Computed values

crystal, case, method, remark, result
reaction Ru(EtCp)(dmpd)* → Ru(cyclo[C(CHCH3)CHCHCHCH])(dmpd)* + H* on Ru(0001) precovered with 7.5 CO per nm², "1.59 nm² cell, dmpd: 2,4-dimethylpentadienyl", RPBE//rev-vdW-DF2, any barrier to entering the layer is left out, "apparent activation barrier, referenced to the gas-phase reactant 2.58 eV"
"SiH3N(CH3)2(ads) → N(CH3)2(ads) + SiH3(ads) on TaSi2(10-12) (Si termination, Ta precoverage 17.7 nm⁻²)", 1.53 nm² surface supercell, r2SCAN+rVV10//rev-vdW-DF2, the same calculation in rev-vdW-DF2 missed its lab check on clean surfaces' barriers; the layer has a lower arrangement that the search missed; further bonds break past the saddle, "apparent activation barrier, referenced to the gas-phase reactant -3.81 eV"
"MoBr4(ads) → MoBr3(ads) + Br(ads) on tetragonal MoSi2(112) (Si termination, Si precoverage 16.9 nm⁻²)", 1.24 nm² surface supercell, r2SCAN+rVV10//rev-vdW-DF2, the same calculation in rev-vdW-DF2 missed its lab check on clean surfaces' barriers; the layer has a lower arrangement that the search missed; the saddle has no imaginary mode on a rigid slab; the surface itself rearranges; counts from the reactant's rearranged layer, "apparent activation barrier, referenced to the gas-phase reactant -3.01 eV"
hydrogen transfer to the surface (SiH3N(CH3)2* → SiH2N(CH3)2* + H*) on Si-terminated C54-TiSi2(111) with an initial Cl adatom density of 10.3 nm⁻², 1.36 nm² surface supercell, RPBE//rev-vdW-DF2, "the layer has a lower arrangement that the search missed; the surface itself rearranges; counts from the reactant's rearranged layer; the top may be too high, as its layer is in a higher form than the reactant's; may include a further rebuilding of the surface", "apparent activation barrier, referenced to the gas-phase reactant 2.69 eV"
reaction Ni(iPr-dad)2* → Ni(iPr-dad)* + iPr-dad* on Al/Ni-terminated NiAl(110) precovered with 0.6 iPr-dad per nm², "1.64 nm² cell, iPr-dad: 1,4-diisopropyl-1,4-diazabutadiene", rev-vdW-DF2, "this method missed its lab check on clean surfaces' barriers; the path may rise further; any barrier to entering the layer is left out; only an estimate, as no saddle converged", "apparent activation barrier, referenced to the gas-phase reactant -0.01 eV"
elementary step Si2H6* → SiH3SiH2* + H* on δ-phase Ni2Si(100) in the b < a < c axis setting (Ni termination) with Cl pre-adsorbed at 5.7 per nm², 1.05 nm² surface supercell, optB88-vdW//rev-vdW-DF2, "the same calculation in rev-vdW-DF2 missed its lab check on clean surfaces' barriers; the barrier may be too high, as the path starts above the reactants' lowest state; the saddle has no imaginary mode on a rigid slab", "apparent activation barrier, referenced to the gas-phase reactant -0.79 eV; change in apparent activation energy relative to the clean surface, both measured from the gas phase 1.88 eV"
dissociation of adsorbed SiH3CH3 into adsorbed SiH2CH3 and H on Co/Si-terminated CoSi(100) with 8.5 preadsorbed Cl atoms per nm², 1.17 nm² surface supercell, RPBE//rev-vdW-DF2, the surface itself rearranges, "apparent activation barrier, referenced to the gas-phase reactant 2.02 eV"
fragmentation of Rh(100)-bound BH2OC(CF3)(CHC(CF3)(O)) into BH2 and hexafluoroacetylacetonate (hfac) adsorbates, hfac: hexafluoroacetylacetonate, r2SCAN+rVV10//rev-vdW-DF2, the same calculation in rev-vdW-DF2 missed its lab check, "apparent activation barrier, referenced to the gas-phase reactant -2.73 eV"
reaction Al(CH3)2(Cp)* → Al(CH3)2* + (Cp)* on Al-terminated Ni2Al3(10-11), -, RPBE//rev-vdW-DF2, the top lies below the separated reactants or products, "apparent activation barrier, referenced to the gas-phase reactant -0.49 eV"
the reaction MoCp(CO)2(NO)* → MoCp(CO)2* + NO* on Mo(321) precovered with 1.8 (Cp) per nm², 1.67 nm² cell, RPBE//rev-vdW-DF2, the saddle has no imaginary mode on a rigid slab, "apparent activation barrier, referenced to the gas-phase reactant -1.14 eV"
reaction Ir(C2H4)2(Cp)* → Ir(C2H4)2* + (Cp)* on Ir(111) precovered with 7.4 O per nm², 1.61 nm² surface supercell, optB88-vdW//rev-vdW-DF2, "the same calculation in rev-vdW-DF2 missed its lab check on clean surfaces' barriers; the barrier may be far too high, as the path may not begin at the reactant's lowest pose; any barrier to entering the layer is left out; DFT didn't follow the whole path", "apparent activation barrier, referenced to the gas-phase reactant -0.04 eV"
cleavage of AlI3* into AlI2* and I* on IrAl(110) with Al/Ir termination and 4.9 preadsorbed I per nm², 1.02 nm² surface supercell, RPBE//rev-vdW-DF2, any barrier to entering the layer is left out, "apparent activation barrier, referenced to the gas-phase reactant 1.60 eV"
reaction SiH2I2* → SiH2I* + I* on Si-terminated NbSi2(10-12) precovered with 5.2 I per nm², 1.53 nm² surface supercell, RPBE//rev-vdW-DF2, "a lower path, on which other bonds change too, may exist", "apparent activation barrier, referenced to the gas-phase reactant 1.91 eV"
reaction PtCl2(CO)2* → PtCl(CO)2* + Cl* on Si-terminated PtSi(011) (axes b < a < c) precovered with 15.8 Si per nm², 1.58 nm² surface supercell, rev-vdW-DF2, "this method missed its lab check on clean surfaces' barriers; the barrier may be too high, as the path starts above the reactants' lowest state; the saddle has no imaginary mode on a rigid slab; the search may have missed a lower arrangement of the layer; the saddle is mainly another motion than the bond's breaking", "apparent activation barrier, referenced to the gas-phase reactant -1.10 eV"
the reaction Al(CH3)2Cl* → Al(CH3)2* + Cl* on Al/Rh-terminated RhAl(110) precovered with 11.9 F per nm², 1.01 nm² cell, r2SCAN+rVV10//rev-vdW-DF2, the same calculation in rev-vdW-DF2 missed its lab check on clean surfaces' barriers; the layer has a lower arrangement that the search missed; the surface itself rearranges; may include a further rebuilding of the surface; any barrier to entering the layer is left out, "apparent activation barrier, referenced to the gas-phase reactant -1.62 eV"
"Cu(hfac)(cod)* → Cu(cyclo[CCH2CH2CHCHCH2CH2CH])(hfac)* + H* on θ-CuAl2(001), Al-terminated, + 3.8 C2H5/nm²", "1.83 nm² cell, cod: 1,5-cyclooctadiene, hfac: hexafluoroacetylacetonate", r2SCAN+rVV10//rev-vdW-DF2, "the same calculation in rev-vdW-DF2 missed its lab check on clean surfaces' barriers; the barrier may be too high, as the path starts above the reactants' lowest state; the surface itself rearranges; the layer rearranges into a higher form than its reference, and a lower one may exist", "apparent activation barrier, referenced to the gas-phase reactant -1.23 eV"
reaction Ru(CO)5* → Ru(CO)4* + CO* on Al-terminated RuAl(100) precovered with 6.2 CO per nm², 1.61 nm² surface supercell, r2SCAN+rVV10//rev-vdW-DF2, the same calculation in rev-vdW-DF2 missed its lab check on clean surfaces' barriers; any barrier to entering the layer is left out, "apparent activation barrier, referenced to the gas-phase reactant -1.94 eV"
SiHI3* ⟶ SiI3* + H* on the Si-terminated ZrSi2(021) surface (c < a < b), -, RPBE//rev-vdW-DF2, "the path may rise further; only an estimate, as no saddle converged; the top lies below the separated reactants or products", "apparent activation barrier, referenced to the gas-phase reactant 0.45 eV"
the reaction SiCl2* → SiCl* + Cl* on Si-terminated Mo3Si(110) precovered with 14.8 F per nm², 1.35 nm² cell, r2SCAN+rVV10//rev-vdW-DF2, "the same calculation in rev-vdW-DF2 missed its lab check on clean surfaces' barriers; the layer has a lower arrangement that the search missed; the barrier may be too high, as the path starts above the reactants' lowest state; the surface itself rearranges; counts from the reactant's rearranged layer; the top may be too high, as its layer is in a higher form than the reactant's; may include a further rebuilding of the surface; any barrier to entering the layer is left out; only an estimate, as no saddle converged", "apparent activation barrier, referenced to the gas-phase reactant -0.88 eV"
the reaction SiH2I2* → SiHI2* + H* on Ru/Si-terminated CsCl-type RuSi(110) precovered with 7.2 Cl per nm², 0.97 nm² cell, rev-vdW-DF2, "this method missed its lab check on clean surfaces' barriers; the surface itself rearranges; the layer rearranges into a higher form than its reference, and a lower one may exist; any barrier to entering the layer is left out", "apparent activation barrier, referenced to the gas-phase reactant 0.13 eV"
dissociation of adsorbed SiCl3N(C(CH3)(NCH(CH3)2))(CH(CH3)2) into adsorbed iPr-amd and adsorbed SiCl3 on the Ni/Si-terminated NiSi(010) surface (axes b < a < c), "iPr-amd: N,N'-diisopropylacetamidinate", r2SCAN+rVV10//rev-vdW-DF2, "the same calculation in rev-vdW-DF2 missed its lab check; the path may rise further; only an estimate, as no saddle converged", "apparent activation barrier, referenced to the gas-phase reactant -0.63 eV"
the reaction C2H2* → 2 CH* on Al/Co-terminated CoAl(110) precovered with 4.4 AlCl per nm², 0.91 nm² cell, rev-vdW-DF2, "this method missed its lab check on clean surfaces' barriers; the barrier may be too high, as the path starts above the reactants' lowest state; any barrier to entering the layer is left out", "apparent activation barrier, referenced to the gas-phase reactant -1.31 eV"
"loss of CH3 from adsorbed Al(CH3)3, giving Al(CH3)2* and CH3*, on Al-terminated Al3Ta(110) already carrying 3.6 N(CH3)2 per nm²", 1.4 nm² surface supercell, r2SCAN+rVV10//rev-vdW-DF2, "the same calculation in rev-vdW-DF2 missed its lab check on clean surfaces' barriers; the saddle has no imaginary mode on a rigid slab; the layer rearranges into a higher form than its reference, and a lower one may exist; the barrier may be too low, as DFT didn't follow the whole path; the saddle is mainly another motion than the bond's breaking", "apparent activation barrier, referenced to the gas-phase reactant 0.19 eV"
reaction Co(tmeda)Cl2* → Co(tmeda)Cl* + Cl* on Si-terminated CoSi2(111) precovered with 2.7 N(CH3)2 per nm², "1.49 nm² cell, tmeda: tetramethylethylenediamine", RPBE//rev-vdW-DF2, "only an estimate, as no saddle converged", "apparent activation barrier, referenced to the gas-phase reactant 1.09 eV"